At the rev-vdW-DF2 level, tmeda adsorbed on Ni-terminated δ-Ni2Si(100) (axes b < a < c) (tmeda: tetramethylethylenediamine) (remark: this method missed its lab check on binding energies) shows a harmonic free energy of adsorption at 10 Pa and 200 °C of -0.89 eV, a harmonic free energy of adsorption at 10 Pa and 300 °C of -0.58 eV and a harmonic free energy of adsorption at 10 Pa and 400 °C of -0.27 eV. According to transition-state theory on rev-vdW-DF2//r²SCAN+rVV10, the reaction C4H12NOSi* + H* → C4H13NOSi at a full inhibitor layer of bis(dimethylamino)dimethylsilane (bound by SiMe2(NMe2)2 + H* → SiC4H12N* + C2H7N; 3.1 per nm²) on amorphous Ta2O5 with 4.7 OH per nm² (1.27 nm² cell) (remark: r2SCAN+rVV10 missed its lab check on layers' densities and losses; one patch of a glass that a learned potential made; the slab has a lower form) has an Arrhenius parameter Ea for the forward rate constant at 250 °C of 0.50 eV, a 250 °C rate constant in the forward direction, as log10(k/s⁻¹) of 8.3, a log10(k_−1/s⁻¹) for the reverse step at 250 °C of 12.8, a −kB d ln k_des/d(1/T) of the gaseous product at 250 °C of 1.25 eV and a log10 of the desorption rate constant of the gaseous product in s⁻¹ at 250 °C of 7.8. According to r2SCAN, silicon on the indium sublattice at the P-core 30° Shockley partial dislocation in InP [F-43m] (Burgers vector 1/6⟨112⟩, line along ⟨110⟩, glide plane (111), core structure: glide set, with its core atoms paired along the line, one defect per 16.7 Å of line) has a distance between Si and its closest neighboring atom at the core, charge +1 of 2.26 Å, a net atomic charge of Si at the dislocation core from Löwdin population analysis, charge state +1 of 0.49 e, a distance of the lowest-energy site from the dislocation core centre, charge state +1 of 6.5 Å and an excess Voronoi volume, in the undecorated dislocation core, of the lowest-energy site for defect charge +1 of -2.6 %. According to ωB97X-D3(BJ), gaseous Mo(NtBu)Br2 (name: dibromo(tert-butylimido)molybdenum) has a vibrational zero-point energy of 3.510 eV. At the r2SCAN level, an O atom (bonded to 2 Ga and 1 Zn; 3.12 Å from the defect) (the lower in coupling of 2 such) at an O vacancy (charge +2; the missing O was bonded to 1 In and 2 Ga; nearest metals In at 2.2 Å, Ga at 3.0 Å, Ga at 3.0 Å, Zn at 3.1 Å and Ga at 3.4 Å) in amorphous mixed oxide of indium, gallium and zinc in the atomic proportions 1:1:2 (remark: such values missed their lab check; a learned potential made the glass) shows a C_Q (e²qQ/h) of ¹⁷O of -3.86 MHz and a ηQ of 0.52. According to r²SCAN+rVV10//rev-vdW-DF2, Mo(CO)4* → Mo(CO)3* + CO* on the Si-terminated (10-11) surface of hexagonal MoSi2 (remark: this method puts whole depositions too far uphill) has a reaction energy with each species adsorbed separately of -0.73 eV. According to B2GP-PLYP-D3(BJ)//ωB97X-D3(BJ), the gas-phase ion-pair formation e⁻ + SiMeCl3 → SiCl3⁻ + CH3⁺ + e⁻ (remark: not checked against measurements) has a thermodynamic threshold energy at 0 K of 10.85 eV. According to transition-state theory on rev-vdW-DF2//r²SCAN+rVV10, Si2H6 adsorbed on SiO2 (amorphous, dried, strained exposed Si, 1.4 free OH/nm²) (1.45 nm² supercell) (remark: not checked against measurements; a lower, reacted state exists; one patch of a glass that a learned potential made; the slab has a lower form) has an Arrhenius activation energy of molecular desorption at 250 °C of 0.36 eV, a base-10 logarithm of the rate constant for desorption of the intact molecule in s⁻¹ at 150 °C of 11.3, a base-10 logarithm of the rate constant for desorption of the intact molecule in s⁻¹ at 250 °C of 12.1, a base-10 logarithm of the rate constant for desorption of the intact molecule in s⁻¹ at 350 °C of 12.7 and a base-10 logarithm of the rate constant for desorption of the intact molecule in s⁻¹ at 450 °C of 13.0. At the PBEsol level, a single Cu atom adsorbed on Ta(110) (remark: the same calculation in r2SCAN+rVV10 missed its lab check on barriers) shows a surface migration energy by the hopping mechanism, easiest direction of 0.341 eV. At the r²SCAN+rVV10 level, anatase TiO2 ((001) film at +3% biaxial strain, space group P41212, the ideal anatase cell's axes a ≤ b) (remark: not checked against measurements) shows a lattice parameter a of 3.888 Å, a lattice constant b of 3.888 Å, a lattice parameter c of 9.161 Å and a volume per formula unit of 34.62 Å³. According to ωB97M-V/C-PCM//B3LYP-D4, Ge–H bond cleavage by H2O in the Ge(SiH3)2(OH)–H cluster model of SiGe in aqueous solution (extra explicit H2O: 3, medium: pure water, mechanism: direct with no adduct) (remark: this method missed its lab check) has a relative Gibbs energy of the pre-reactive complex (25 °C, separated reactants as zero) of 15.8 kJ mol⁻¹, a transition-state Gibbs energy with respect to the separated reactants at 25 °C (Ge-O bond forming, Ge-H bond breaking, 2 hydrogen transfers) of 166.6 kJ mol⁻¹ and a G(product complex) − G(separated reactants) at 25 °C of 7.3 kJ mol⁻¹. According to rev-vdW-DF2//r²SCAN+rVV10, the removal of one surface atom as SnCl4(g) on initially bare (110)-oriented rutile SnO2 after a surface uptake of 7.0 × 10¹⁴ HCl/cm² (1.29 nm² surface cell) (remark: not checked against measurements; a rebuilt layer, which a real surface needn't reach; an upper bound; sensitive to the slab's thickness) has a removal energy at the easiest site found, with any ligands taken from the surface of 3.12 eV.